DFT results

Task: estimate the PBEsol molecular dynamics result for one impact of a neutral 25 eV Ne atom on (100)-oriented silicon with 13.5 × 10¹⁴ fluorine atoms/cm² added to its bare p(2×2) asymmetric-dimer surface (normal incidence, aimed 0.1 Å from the highest Si atom, on a line passing 1.30 Å from an F 0.8 Å above the top and 1.50 Å from an F 0.6 Å above the top, slab at 0 K) (remark: not checked against measurements; one trajectory, not a mean).
Answer: number of ruptured slab bonds left unhealed between the remaining atoms after relaxation 0.00 and number of bonds formed anew between the slab's remaining atoms, relaxed structure 1